We ran r2SCAN meta-GGA on Y2ZrO5 [Pnma] and found that its rms displacement along one axis at 0 K (Y) is 0.034 Å, its rms displacement along one axis at 0 K (Zr) is 0.031 Å and its rms displacement along one axis at 0 K (O) is 0.053 Å.

We ran r2SCAN meta-GGA on SrCaYBiO6 [P-1] and found that its rms displacement along one axis at 0 K (Sr) is 0.040 Å, its rms displacement along one axis at 0 K (Ca) is 0.053 Å, its rms displacement along one axis at 0 K (Y) is 0.034 Å, its rms displacement along one axis at 0 K (Bi) is 0.026 Å and its rms displacement along one axis at 0 K (O) is 0.061 Å.

When Al1 Ca3 P3 [Pnma] is calculated with r2SCAN meta-GGA, the rms displacement along one axis at 0 K (Ca) is 0.052 Å, the rms displacement along one axis at 0 K (Al) is 0.052 Å and the rms displacement along one axis at 0 K (P) is 0.052 Å.

When ordered Sr0.5Ca0.5Te [R-3m] is calculated with r²SCAN+rVV10, the rms displacement along one axis at 0 K (Sr) is 0.045 Å, the rms displacement along one axis at 0 K (Ca) is 0.055 Å and the rms displacement along one axis at 0 K (Te) is 0.041 Å.

We ran r²SCAN+rVV10 on Janus SnSeS [P3m1] and found that its rms displacement along one axis at 0 K (Sn) is 0.039 Å, its rms displacement along one axis at 0 K (Se) is 0.043 Å and its rms displacement along one axis at 0 K (S) is 0.052 Å.

We ran r2SCAN meta-GGA on Lu2 O7 Si2 [C2/m] and found that its rms displacement along one axis at 0 K (Lu) is 0.030 Å, its rms displacement along one axis at 0 K (Si) is 0.039 Å and its rms displacement along one axis at 0 K (O) is 0.056 Å.

We ran r²SCAN+U on Ni1 O6 Se1 Zn2 [C2/c] and found that its rms displacement along one axis at 0 K (Zn) is 0.041 Å, its rms displacement along one axis at 0 K (Ni) is 0.038 Å, its rms displacement along one axis at 0 K (Se) is 0.031 Å and its rms displacement along one axis at 0 K (O) is 0.053 Å.

We ran r²SCAN+rVV10 on S4 Ta1 [C2/c] and found that its rms displacement along one axis at 0 K (Ta) is 0.033 Å and its rms displacement along one axis at 0 K (S) is 0.054 Å.